Calculated properties

Crystal	Symmetry	Case	Theory	Remark	Result
trigonal AlIn$_{2}$N$_{3}$	P3m1, trigonal	point defect $\mathrm{V_{In}}^{0}$ (site 3 of 4), 36-atom cell	r²SCAN	-	M$_{tot}$ per cell 2.999 Bohr magnetons
orthorhombic MnTiO$_{4}$	Cccm, orthorhombic	point defect $\mathrm{Ti_{Mn}}^{0}$, 36-atom cell	r2SCAN+rVV10	-	M$_{tot}$ per cell 15 Bohr magnetons; maximum spin magnetic moment on a single atom 2.600 Bohr magnetons
Sr4Te3	R-3m	neutral Te interstitial, 28-atom cell	DFT-LDA	-	M$_{tot}$ per cell 0.006 Bohr magnetons; maximum spin magnetic moment on a single atom 0.001 Bohr magnetons
InGa5S6	P3m1	Sn substituting for In, 1 in 4	MS-B86bl	doubtful	M$_{tot}$ per cell 0.329 Bohr magnetons; maximum spin magnetic moment on a single atom 0.067 Bohr magnetons
cubic CoRh$_{7}$	Fm-3m, cubic	point defect $\mathrm{Ag_{Rh}}$ (next to 12 Rh), 1 in 28	HSE	not the ground state; doubtful	M$_{tot}$ per cell 15.8 Bohr magnetons
monoclinic ScYN$_{2}$	C2, monoclinic	point defect $\mathrm{V_{Sc}}^{0}$ (site 3 of 3), 36-atom cell	r2SCAN+D3(BJ)-ATM	doubtful: the moment doesn't fit the electron count, so bands are partly filled on this k-mesh	M$_{tot}$ per cell 1.889 Bohr magnetons; maximum spin magnetic moment on a single atom 0.354 Bohr magnetons
rhombohedral PtLi$_{8}$O$_{6}$	R-3, rhombohedral	point defect $\mathrm{Mn_{Li}}$ (12-fold site), 12.5% Mn	DFT-LDA	-	M$_{tot}$ per cell 4 Bohr magnetons; maximum spin magnetic moment on a single atom 3.376 Bohr magnetons
wurtz-stannite CdCu$_{2}$SiS$_{4}$	-	point defect $\mathrm{Zr_{Cu}}$, 25% Zr	TASK	-	M$_{tot}$ per cell 1.004 Bohr magnetons; maximum spin magnetic moment on a single atom 0.455 Bohr magnetons
orthorhombic MgGeN2	Pna21	Cd substituting for Ge, 1 in 8	r²SCAN	-	M$_{tot}$ per cell 2 Bohr magnetons; maximum spin magnetic moment on a single atom 0.399 Bohr magnetons
monoclinic CoLi$_{2}$GeS$_{4}$	Pc, monoclinic	point defect $\mathrm{S_{i}}^{0}$, 32-atom cell	r²SCAN	-	M$_{tot}$ per cell 10 Bohr magnetons; maximum spin magnetic moment on a single atom 2.399 Bohr magnetons
tetragonal MnCuTlSe$_{2}$	I-4m2, tetragonal	point defect $\mathrm{In_{Mn}}$, 1 in 5	r2SCAN+rVV10	not the ground state	M$_{tot}$ per cell 19.04 Bohr magnetons; maximum spin magnetic moment on a single atom 4.257 Bohr magnetons
rhombohedral barium nitride hydride (Ba$_{2}$NH)	R3m, rhombohedral	point defect $\mathrm{V_{H}}^{0}$, 28-atom cell	GGA-PBEsol	-	M$_{tot}$ per cell 1 Bohr magnetons; maximum spin magnetic moment on a single atom 0.019 Bohr magnetons